Calculated properties

With transition-state theory on rev-vdW-DF2//r2SCAN+rVV10 (no better than guessing on published processes), we obtain for the initial uptake of bis(tert-butylimido)bis(dimethylamido)molybdenum after the inhibitor acetic acid (100 Pa; a layer with a one-molecule gap in each cell wherever it stays) on clean TiN(100) vs. a-SiO2 with 4.1 OH/nm² (precursor at 10 Pa) (remark: this method missed its lab check on sticking probabilities; first steps on ideal surfaces, not a film's selectivity; one patch of a glass that a learned potential made; the limits are for a further step that takes 1 s or no time; the slab has a lower form; this approach missed its lab check on selectivity; uptake on SiO2 is rough; uptake on TiN(100) may be too low) a lower limit of log10 of the uptake rate on TiN(100) over that on SiO2 (150 °C) of -27.9 and a upper limit of log10 of the uptake rate on TiN(100) over that on SiO2 (150 °C) of -26.1.